compound & space group & system & method & result \\
\hline
Al$_9$Cu$_2$ & P2$_1$/c & sheared by +4.5% between the [010] and [100] axes & GAM & DOS near E$_F$ (about ±0.4 eV) 0.348 states/eV per atom \\
Ga$_3$AgZr$_2$ & R$\bar{3}$m & - & LDA+SOC & DOS near E$_F$ (about ±0.2 eV) 0.581 states/eV per atom \\
caesium tribromide (CsBr$_3$) & R$\bar{3}$m & - & DFT-PBEsol & single-crystal elastic constant C11 8.06 GPa; single-crystal elastic constant C12 7.42 GPa; single-crystal elastic constant C13 5.72 GPa; single-crystal elastic constant C33 9.54 GPa; single-crystal elastic constant C44 -0.21 GPa \\
W$_2$N$_3$Cl$_3$ & Pm & - & r2SCAN+rVV10 & volume 16.8 Å^3/atom \\
Pd$_8$Mo & I4/mmm & - & DFT-PBEsol & lowest zone-centre optic mode frequency (negative when imaginary) 118.9 1/cm \\
Ga$_6$Hf$_5$ & Cmmm & lattice fixed to that of Ti$_5$Ga$_6$ & DFT-PBEsol & DOS near E$_F$ (about ±0.4 eV) 0.426 states/eV per atom \\
Ca2Pd3Ga & R-3m & - & SevenNet-l3i5 (machine-learned potential) & Voigt–Reuss–Hill shear modulus 25.35 GPa; E$_{Hill}$ 69.09 GPa; single-crystal elastic constant C11 126.0 GPa; single-crystal elastic constant C12 57.82 GPa; single-crystal elastic constant C13 62.11 GPa; single-crystal elastic constant C33 140.7 GPa \\
In$_4$AsP$_3$S$_8$Se$_8$ & C2 & - & DFT-r2SCAN & formation energy from the elements -0.40 eV atom⁻¹ \\
Sc$_2$MgSiSe$_6$ & R$\bar{3}$ & - & DFT-PBEsol & formation energy from the elements -1.10 eV atom⁻¹ \\
Ni$_4$YLaSi$_4$ & Cmmm & - & mBEEF & calculated E$_{gap}$ 0.00 eV \\
Sc$_2$O$_2$Se & Immm & - & PBE0 & calculated E$_{gap}$ 3.84 eV \\
FeS6F2 & P-1 & no spin & rev-vdW-DF2 & energy relative to the ferromagnetically initialized state 912.1 meV per Fe atom \\
Mn$_5$B$_6$ & Cmmm & ferromagnetic configuration & r2SCAN+rVV10 & calculated E$_{gap}$ 0.00 eV \\
HgMgGe$_2$P$_4$ & I$\bar{4}$ & uniaxial [001] strain of +2.4%, laterally clamped & DFT-PBEsol & effective mass of electrons 0.08 mₑ \\
ZrAg$_2$Rb$_2$Se$_4$ & C222 & - & DFT (LDA) & calculated smallest valence-to-conduction band gap at the same k-point 1.751 eV \\
Ga$_2$InBSb$_4$ & P$\bar{4}$m2 & - & DFT-PBEsol & volume 27.0 Å^3/atom \\